First-principles data

We ran r²SCAN on Cu2BeSiTe4 (#82) (carriers: holes, per-atom: 0.1) and found that its r2SCAN superconducting transition temperature at a doping of 0.1 holes per atom is 0.0 K, its r2SCAN superconducting transition temperature from anisotropic theory with 0.1 holes per atom is 0.0 K, its λ (r2SCAN, 0.1 holes/atom) is 0.27 and its ω_log (r2SCAN, 0.1 holes/atom) is 12.9 meV.

We ran r²SCAN on ZnSnAsP (Cc) (carriers: holes, per-atom: 0.1) and found that its r2SCAN superconducting transition temperature at a doping of 0.1 holes per atom is 0.0 K, its r2SCAN superconducting transition temperature from anisotropic theory with 0.1 holes per atom is 0.0 K, its λ (r2SCAN, 0.1 holes/atom) is 0.28 and its ω_log (r2SCAN, 0.1 holes/atom) is 14.6 meV.